Within r2SCAN, Sn substituting for Ga in GaAl2N3 (P3m1) (1 in 4) (remark: doubtful: it includes the strain energy of another functional's geometry) is found to have a substitution energy of 3.81 eV.
Si substituting for N in Hf2N2S (P63/mmc) (1 in 12) was studied in PBE (remark: doubtful), where its substitution energy equals 6.84 eV.